First-principles data

| Formula | Symmetry | Case | Method | Remark | Result |
|---|---|---|---|---|---|
| In4IrCa | Pmma | axes b < c < a | r²SCAN | - | lattice parameter a 8.705 Å; unit cell dimension b 4.269 Å; c-axis lattice parameter 7.488 Å |
| gaseous ZrHCl2 | - | name: dichlorohydridozirconium | binary-encounter-Bethe (BEB) theory on Hartree-Fock orbitals with an ωB97M-V threshold | not checked against measurements; Hartree-Fock's electronic state may differ from DFT's | σ_ion (total, electron impact, 10 eV) 0.234 Å²; σ_ion (total, electron impact, 12 eV) 0.477 Å²; σ_ion (total, electron impact, 15 eV) 1.85 Å²; σ_ion (total, electron impact, 20 eV) 4.75 Å²; σ_ion (total, electron impact, 30 eV) 8.14 Å²; σ_ion (total, electron impact, 50 eV) 10.6 Å² |
| bare AlN(10-10) | - | F atom (in F3Si; bonded to Si; one of 2 alike) of reacted SiF4 (split into F3Si (on Al and N) and F (on Al)), coverage 1.08 per nm² | r²SCAN+rVV10 | other products may be lower | r(F-Si) 1.56 Å; vertical position with respect to the top non-H surface atom prior to adsorption 2.6 Å |
| m-HfO2 | - | point defect Cr_Hf, charge +2, spin 1, about C1 symmetry, nucleus: O with 1 Cr at 1.76 Å and 2 Hf at 2.16 to 2.19 Å, 1.76 Å from the atom with the most spin | HSE06 | a lower, rearranged state exists | smallest-magnitude principal value of the ¹⁷O hyperfine tensor 5.23 MHz; ¹⁷O HFC principal value Aii (second largest in magnitude) 10.3 MHz; ¹⁷O HFC principal value Aii (greatest in magnitude) -11.9 MHz; core contribution to the ¹⁷O Fermi contact term 1.13 MHz |
| zinc at the Σ3 (112)[1-10] symmetric tilt grain boundary in fcc copper | - | one solute atom per 0.63 nm² | r²SCAN | this method missed its lab check | solute segregation energy to the lowest-energy site from a substitutional site in bulk Cu (negative if bound) -0.07 eV |
| Si–O bond scission by HF(aq) at SiF2-O in the SiF2O(SiH2O) ring model of strained SiO2 | - | 3 further explicit waters, etchant at 1 mol/L, associative path | ωB97M-V/C-PCM//B3LYP-D4 | this method missed its lab check; rough, as its top isn't a saddle | free energy of activation ΔG_act (25 °C, max. rise from reactants or any prior minimum) 35.5 kJ/mol; log10 of the Eyring rate constant per bond (s⁻¹) at 25 °C and 1 M etchant 6.6 |
| amorphous oxide with a metal composition of In:Ga:Zn = 3:1:2 | - | O atom (bonded to 1 In, 1 Ga and 1 Zn at 1.80 to 2.07 Å), defect-free, quenched sample 3 | r²SCAN | such values missed their lab check; a learned potential made the glass | oxygen-17 quadrupolar coupling C_Q 4.94 MHz; electric field gradient asymmetry parameter 0.22 |
| Ir/TaN/Ir sandwich with fcc (111) metal and a 7-plane, N-terminated B1 TaN(111) interlayer | - | listed from the bottom up, matched at 4:3:4 surface cells, strained by up to 0.7%, each crystal's close-packed rows turned from the last one's by 30° then 30°, the two leads twinned | RPBE | the same calculation in r2SCAN missed its lab check; an idealized interface; a lower structure may exist | adhesion strength as work of adhesion, TaN to overlying Ir 0.62 J m-2 |
| α-cristobalite SiO2(101) surface with a single-silanol density of 4.9 nm⁻² | - | reaction O-ZrCl3* + H2O → O-ZrCl2(OH)* + HCl (co-reactant's ligand exchange; following O-H* + ZrCl4 → O-ZrCl3* + HCl; the grafted Zr is bonded to one O and one OH of the surface), 1.63 nm² cell | r²SCAN+rVV10 | - | new Zr-O bond length in the product 1.92 Å |
| O-vacancy defect near the interface of an amorphous HfO2 film on amorphous InGa3Zn2O8 | - | 0.2 Å into the amorphous HfO2 from interface 1, total charge 0, reaction: the O vacancy + H2 → 2 H on its cations | r²SCAN+rVV10 | one path at one site in one model; not checked against measurements | apparent reaction barrier measured from the isolated neutral site and gaseous H2 1.14 eV |
| ZnGaInO4 | P2/m | Sn_Ga-F_i pair, Ga and Zn ordered in rows, charge +1, spin 1/2, about Cs symmetry, nucleus: Zn with 4 O at 1.96 to 1.99 Å, 3.53 Å from the atom with the most spin, mean of 2 alike | r²SCAN on HSE06 geometries | the isotropic part lacks core polarization | isotropic hyperfine coupling constant of ⁶⁷Zn -10.6 MHz; Zn-67 anisotropic HFCC A_dip (A∥ = A_iso + 2A_dip) -1.37 MHz |
| CH4_ads → CH3_ads + H_ads on silicon-terminated NiSi2(111) | - | - | optB88-vdW//rev-vdW-DF2 | the same calculation in rev-vdW-DF2 missed its lab check | activation energy (Ea) relative to the adsorbed reactant state 1.72 eV; saddle-point energy with respect to the gaseous reactant 1.56 eV |
| amorphous oxide with a metal composition of In:Ga:Zn = 3:1:1 | - | O atom (bonded to 2 In and 1 Zn; 3.92 Å from the defect) at an O vacancy holding one H (charge -1; as H on metal; the missing O was bonded to 2 In and 1 Zn; nearest metals Ga at 1.1 Å, Zn at 1.8 Å, Zn at 2.0 Å, In at 3.3 Å and Zn at 3.4 Å) | HSE06 on r²SCAN geometries | such values missed their lab check; a learned potential made the glass; it may ionize in a larger cell; metals trap two of the electrons, and in HSE06 such forms are almost never as stable as charge +1 | oxygen-17 quadrupolar coupling C_Q 5.10 MHz |
| wurtzite ZnO | P63mc | Al on Zn's site next to a vacancy of Zn, in its lowest form at each charge | DD-r²SCAN | not checked against measurements | relaxation volume for q = +1, EF at the VBM 2.1 Å³; relaxation volume for q = +1, EF at the CBM 4.6 Å³; sensitivity of the defect formation energy to biaxial tensile strain in the (001) plane, charge state +1, electron chemical potential at the VBM -4 meV/%; lowest slope of formation energy vs. tensile strain among defect orientations, uniaxial stress along [100], charge +1, Fermi level at the valence band maximum -9 meV/%; maximum strain derivative of the defect formation energy over orientations, uniaxial tension along [100], charge state +1, Fermi level at the VBM 3 meV/% |
| H-atom loss on electron ionization of gaseous SiH2FI (products: SiHFI⁺ + H + 2 e⁻) | - | - | ωB97M-V//ωB97X-D3(BJ) | not checked against measurements | reaction threshold energy from thermochemistry at 0 K 11.55 eV |
| CoSi2 | Fm-3m | Ru on Si's site | RPBE on r²SCAN geometries | not checked against measurements | solution energy of Ru relative to bulk Ru and bulk Si 0.69 eV |
| AlSb | F-43m | Shockley partial of 30° character, Burgers vector 1/6⟨112⟩, line along ⟨110⟩, glide plane (111), core structure: glide set, with its core atoms paired along the line, dipole array with cores 21 Å apart | r²SCAN | not checked against measurements | minimum bond angle at the Al core 86 °; maximum bond angle at the Al core 129 °; minimum relative change in atomic Voronoi volume at the Al core, relative to bulk -4.9 %; maximum Voronoi volumetric strain of an atom at the Al core, relative to bulk 9.4 % |
| CuAu-I ordered InGaAs2 | P-4m2 | As on In's site, In and Ga in alternate (001) planes (the real alloy is mostly random), charge +2 | r²SCAN | such values missed their lab check; one k-point can split like atoms by about 0.3 eV | As 3d EB(defective) − EB(pristine) in the initial-state picture for an atom 0.0 Å from the defect centre 2.64 eV; initial-state As 3d core-level binding-energy shift relative to the perfect crystal, averaged over 4 atoms 2.5 Å from the defect center 1.22 eV |
| third transition state in the aqueous cleavage of the Sn-O bond of Sn(OH)3-OGa(OH)2(H2O) (a cluster model of an oxide of In, Ga, Zn or Sn, such as IGZO or ITO) by H3PO4 | - | 3 further explicit waters, etchant at 1 mol/L, a path on which the metal first binds the new group; at this point: Sn-O forms | ωB97M-V/SMD//B3LYP-D4 | - | Wiberg bond order between the central Sn and the leaving O 0.41; intrinsic atomic orbital partial charge on the central tin atom 1.98 e; partial charge on the leaving oxygen from intrinsic atomic orbital analysis -0.84 e; Wiberg index of the developing Sn···O bond 0.08 |
| hcp Co | P63/mmc | F migration by the interstitial mechanism, path: the lowest for long-range travel | RPBE | a rival form or path lies close; this method missed its lab check | lowest principal value of the migration dipole tensor, P_saddle − ⟨P_ground⟩ with the ground state averaged over its orientations (positive when it dilates the lattice) -3.1 eV; middle eigenvalue of ΔP = P_saddle − ⟨P_ground state⟩, with ⟨ ⟩ the average over orientations (positive for lattice expansion) 0.7 eV; maximum eigenvalue of the elastic dipole difference P_saddle − ⟨Pgs⟩, with ⟨ ⟩ the average over orientations (positive = expansive) 2.3 eV |
| the aqueous equilibrium C10H15N2O8⁻ ⇌ C10H14N2O8²⁻ + H⁺ | - | ligand, in any protonation state: ethylenediaminetetraacetate | r²SCAN-D4/SMD//B3LYP-D4 with no outer waters and a literature proton hydration energy | the same calculation in ωB97M-V/SMD missed its lab check; the method's mean absolute error on like measurements is 3.4 log units | pKa value at 25 °C 3.9 |
| S at the Σ11 (113)[1-10] STGB in bcc Mo | - | one solute atom per 0.99 nm² | RPBE | the same calculation in r2SCAN missed its lab check | solute segregation energy to the lowest-energy site from a substitutional site in bulk Mo (negative if bound) -2.45 eV |
| aqueous reaction of H3PO4 with Si(NH2)3–NH2 (a molecular model of silicon nitride) to cleave the Si–N linkage | - | 3 further explicit waters, etchant at 1 mol/L, associative path | r²SCAN-D4/SMD//B3LYP-D4 | this method missed its lab check | G_rel of the 3rd TS (Si-O bond-forming step, T = 25 °C, zero at separated reactants) -51.5 kJ/mol; ΔG_IM4 relative to the sum of the isolated reactants (adduct, T = 25 °C) -85.2 kJ/mol; G_rel of the 4th TS (Si–N bond-breaking step, 25 °C, separated reactants as reference) -51.4 kJ/mol; G(product complex) − G(separated reactants) at 25 °C -95.7 kJ/mol |
| adsorption system of GaBr3 on hydroxylated Al2O3(0001) (α phase), 15.3 bridging OH nm^-2 | - | coverage 0.73 per nm², intact | HSE06-D3//r²SCAN+rVV10 | not checked against measurements; counts from the monomer, though the vapour can be largely dimers | E_ads (negative for stable adsorption) -2.21 eV |